First-principles data

Q: What does r²SCAN, with independent particles give for hexagonal barium molybdenum sulfide BaMo<sub>3</sub>S<sub>3</sub> in P6<sub>3</sub>/m?
A: The imaginary part of the film's refractive index at 193 nm is 2.24 and the film n at 193 nm is 1.77.